rev-vdW-DF2 on r2SCAN+rVV10 geometries run on porous OSG low-k dielectric (SiCOH) with Si:CH3 = 3:2 (represented by Si₂₇C₁₈O₄₅H₅₄), one HCl molecule, deepest energy well in a single cell, centered 2.9 Å from the closest atom of the undisturbed matrix, with a closest contact of 1.89 Å between H and O (remark: not checked against measurements; the glass is a bond-switching model) finished: solution energy (relative to the free gas, negative if bound) = -0.37 eV
DD-PBE0 on r2SCAN geometries run on an extra Ca atom in hydrogenated amorphous silicon carbonitride (SiCN:H) with 39% H, charge 0, mean over cells' lowest sites (remark: not checked against measurements; the glass is a bond-switching model) finished: solution energy relative to an isolated Ca atom = -2.32 eV
rev-vdW-DF2 on r2SCAN+rVV10 geometries run on normal-density amorphous SiO₂ generated by bond switching, one NH3 molecule, deepest energy well in a single cell, centered 2.28 Å from the closest atom of the undisturbed matrix, with a closest contact of 2.01 Å between N and Si (remark: not checked against measurements; the glass is a bond-switching model) finished: solution energy (relative to the free gas, negative if bound) = -0.61 eV
RPBE on r2SCAN geometries run on interstitially incorporated La in amorphous Ta₄N₅, largest interstitial voids as initial sites, relaxed, arithmetic mean over sites (remark: not checked against measurements; a learned potential made the glass; the glass settled further at some sites) finished: E_sol (ref. bulk La) = -0.72 eV
DD-PBE0 on r2SCAN geometries run on Ru interstitial in hydrogenated amorphous silicon nitride (a-SiN:H, 20 at.% H), in charge state -1, EF = (E_VBM + E_CBM)/2, averaged over the most favourable site per cell (remark: not checked against measurements; the glass is a bond-switching model; the glass settled further in some cells) finished: solution energy relative to an isolated Ru atom = -2.97 eV
r2SCAN+rVV10 on rescaled r2SCAN geometries run on Pd in Fm-3m, #225, Nᵢ defect, most stable configuration, N chemical potential from NH₃ (reactant) and H₂ (product) (remark: the same calculation in r2SCAN missed its lab check on heats of solution; run without spin, though r2SCAN would give the crystal moments) finished: solution energy without ZPE correction = 2.19 eV, energy of solution corrected for zero-point vibrations using r2SCAN frequencies = 1.75 eV
r2SCAN run on TaC in Fm-3m, #225, Cuᵢ defect (remark: not checked against measurements) finished: dissolution energy of Cu, referenced to bulk Cu = 6.32 eV
rev-vdW-DF2 on r2SCAN+rVV10 geometries run on amorphous HfSiO4, one N2 molecule, at one cell's lowest site, centred 2.74 Å from the nearest atom of the undisturbed glass, closest contact N to O 2.69 Å (remark: not checked against measurements; a learned potential made the glass) finished: solution energy (relative to the free gas, negative if bound) = 0.10 eV
r2SCAN run on interstitially incorporated Ir in amorphous HfO₂, charge state 0, averaged over the lowest-energy site in each cell (remark: not checked against measurements; a learned potential made the glass; the glass settled further in some cells) finished: E_sol (ref. bulk Ir) = 3.58 eV, solution energy relative to an isolated Ir atom = -3.52 eV
PBEsol on r2SCAN geometries run on an extra Rh atom in hydrogenated amorphous silicon nitride (SiN:H) with 20% H, charge 0, mean over cells' lowest sites (remark: not checked against measurements; the glass is a bond-switching model; the glass settled further in some cells; the guest binds to a flaw of the glass in some cells) finished: E_sol (ref. bulk Rh) = 1.75 eV, solution energy relative to an isolated Rh atom = -4.92 eV
PBEsol on r2SCAN geometries run on Ta₂AlC in P6₃/mmc, #194, Ru_Al defect (remark: not checked against measurements) finished: dissolution energy of Ru with elemental bulk Ru and Al as reference states = 1.01 eV
r2SCAN run on interstitially incorporated Ga in amorphous Si₂N₂O, in charge state +1, EF = (E_VBM + E_CBM)/2, averaged over the most favourable site per cell (remark: not checked against measurements; a learned potential made the glass; the guest binds to a flaw of the glass in some cells) finished: E_sol (ref. bulk Ga) = 1.11 eV, solution energy relative to an isolated Ga atom = -1.72 eV
r2SCAN run on Nb4N3 in I4/mmm, Al on Nb's site, the lowest of the inequivalent sites (remark: not checked against measurements) finished: dissolution energy of Al with elemental bulk Al and Nb as reference states = 0.86 eV
HSE06 on r2SCAN geometries run on excess Li atom in BPSG with B:P:Si = 3:2:14, in charge state +1, EF = (E_VBM + E_CBM)/2, averaged over the most favourable site per cell (remark: not checked against measurements; the glass is a bond-switching model) finished: solution energy relative to an isolated Li atom = -4.27 eV
r2SCAN+rVV10 on rescaled r2SCAN geometries run on W in Im-3m, #229, Pᵢ defect, ground-state configuration, P adjacent to 6 W, P2 gas as the P reservoir (remark: not checked against measurements) finished: solution energy without ZPE correction = 4.78 eV, energy of solution corrected for zero-point vibrations using r2SCAN frequencies = 4.84 eV
r2SCAN run on MoP in P-6m2, #187, Co_P defect (remark: not checked against measurements) finished: dissolution energy of Co with elemental bulk Co and P as reference states = 3.24 eV
DD-PBE0 on r2SCAN geometries run on interstitial Na atom in organosilicate glass (SiCOH) with CH3:Si = 1:1, charge state 0, averaged over the lowest-energy site in each cell (remark: not checked against measurements; the glass is a bond-switching model) finished: solution energy relative to an isolated Na atom = 0.19 eV
optB86b-vdW on r2SCAN geometries run on RuAl in Pm-3m, #221, Ti_Ru defect (remark: not checked against measurements) finished: dissolution energy of Ti with elemental bulk Ti and Ru as reference states = 0.06 eV
RPBE on r2SCAN geometries run on TaSi₂ in P6₂22, #180, Au_Si defect, rich conditions defined by equilibrium with the elemental solids or by vacancy formation energies falling to zero, other intermetallic or compound phases disregarded (remark: not checked against measurements) finished: defect formation energy of dissolved Au, Ta-rich chemical potentials, bulk Au reference = 0.70 eV, defect formation energy of dissolved Au, Si-rich chemical potentials, bulk Au reference = 1.37 eV
PBE0-D3(BJ) on r2SCAN+rVV10 geometries run on amorphous SiO₂ (OH/Si = 1/6, modeled as Si₃₆O₇₅H₆), one CO molecule, deepest energy well in a single cell, centered 3.17 Å from the closest atom of the undisturbed matrix, with a closest contact of 3.15 Å between C and O (remark: not checked against measurements; the glass is a bond-switching model) finished: solution energy (relative to the free gas, negative if bound) = -0.33 eV
optB86b-vdW on r2SCAN geometries run on NiAl in Pm-3m, #221, In_Ni defect (remark: not checked against measurements) finished: dissolution energy of In with elemental bulk In and Ni as reference states = 3.19 eV
r2SCAN+rVV10 on r2SCAN geometries run on borosilicate glass with 4 B per 15 Si and one extra Ru atom, in charge state +2, EF = (E_VBM + E_CBM)/2, averaged over the most favourable site per cell (remark: not checked against measurements; the glass is a bond-switching model) finished: E_sol (ref. bulk Ru) = 6.81 eV, solution energy relative to an isolated Ru atom = 0.14 eV
RPBE on rescaled r2SCAN geometries run on TiSi₂ in Fddd, #70, Nᵢ defect, most favorable position, N surrounded by 2 Si and 1 Ti atoms, with respect to N in gaseous N₂ (remark: not checked against measurements) finished: solution energy without ZPE correction = 1.04 eV, energy of solution corrected for zero-point vibrations using r2SCAN frequencies = 1.07 eV
PBEsol on rescaled r2SCAN geometries run on NiSi in Pnma, #62, Pᵢ defect, most stable site, P takes a site of Ni and pushes that atom out, P next to 3 Ni and 4 Si, host Ni displaced off the lattice sites, P taken from P2 gas (remark: not checked against measurements) finished: solution energy without ZPE correction = 1.46 eV, energy of solution corrected for zero-point vibrations using r2SCAN frequencies = 1.50 eV